DFT results

According to r²SCAN, an O atom (bonded to 2 Ga and 1 Zn; 3.47 Å from the defect) at interstitial H (charge -1; as a hydroxyl; nearest metals Ga at 2.4 Å, In at 2.5 Å, Zn at 2.5 Å, In at 2.8 Å and In at 2.8 Å) in amorphous InGaZnO4 (cooled at 270 K/ps) (remark: such values missed their lab check; a learned potential made the glass; metals trap two of the electrons, and in HSE06 such forms are almost never as stable as charge +1; includes a lasting rearrangement of the glass) has an electric quadrupole coupling constant C_Q of the O-17 nucleus of 4.83 MHz and an electric-field-gradient (EFG) asymmetry η of 0.52.